Calculated properties

| compound | space group | system | method | remark | result |
|---|---|---|---|---|---|
| Na4H2O2BrCl | Pm | -3% uniaxial strain along [010], other dimensions held | PBEsol | - | energy relative to the unstrained cell 3.193 meV/atom; uniaxial stress, positive in tension -2.232 GPa |
| ordered Hg₀.₅Zn₀.₅S | Pna2₁ | +2% (001) biaxial strain, out-of-plane dimension fixed | Stillinger-Weber (force field) | - | energy relative to the unstrained cell 8.650 meV/atom; mean in-plane stress, positive in tension 3.043 GPa |
| ordered Cs₀.₅Li₀.₅CuBr₂ | I222 | ε_[100] = -0.5%, uniaxial | PBEsol | - | energy relative to the unstrained cell 0.033 meV/atom; uniaxial stress, positive in tension -0.068 GPa |
| beta-Mg₂V₂O₇ | - | (010) plane strained biaxially by -2% | PET-MAD-S 1.6 (machine-learned potential) | - | energy relative to the unstrained cell 5.352 meV/atom; mean in-plane stress, positive in tension -3.559 GPa |
| hexagonal LiIO₃ | - | (0001) plane strained biaxially by +1.6% | r2SCAN | - | energy relative to the unstrained cell 2.502 meV/atom; mean in-plane stress, positive in tension 1.828 GPa |
| WC-type ZrS | P-6m2 | +1% biaxial strain in the (10-10) plane | HISS | - | energy relative to the unstrained cell 3.332 meV/atom; mean in-plane stress, positive in tension 3.053 GPa |
| CdSbP | C2 | +1.5% uniaxial strain along [100] | LDA | - | energy relative to the unstrained cell 0.997 meV/atom; uniaxial stress, positive in tension 0.807 GPa |
| scheelite-type CaMoO₄ | - | ε_[001] = +2%, uniaxial | r²SCAN+rVV10 | - | energy relative to the unstrained cell 1.553 meV/atom; uniaxial stress, positive in tension 2.195 GPa |
| Ag₁₀PtAu | Fmmm | (100) plane strained biaxially by +1.5% | MACE-MPA-0 (machine-learned potential) | - | energy relative to the unstrained cell 3.772 meV/atom; mean in-plane stress, positive in tension 2.239 GPa |
| Ba3Ti2O7 | Fmm2 | -1.5% uniaxial strain along [010] | rigid-ion Morse (force field) | doubtful | energy relative to the unstrained cell 1.364 meV/atom; uniaxial stress, positive in tension -2.095 GPa |
| ordered Hf₀.₅Zr₀.₅S₂ | P2/m | ε_[010] = -3%, uniaxial | rVV10 | - | energy relative to the unstrained cell 8.733 meV/atom; uniaxial stress, positive in tension -4.119 GPa |
| Ge₂As₂Te₅ | P-3m1 | (10-10) plane strained biaxially by -1.6% | r²SCAN+rVV10 | - | energy relative to the unstrained cell 3.681 meV/atom; mean in-plane stress, positive in tension -1.391 GPa |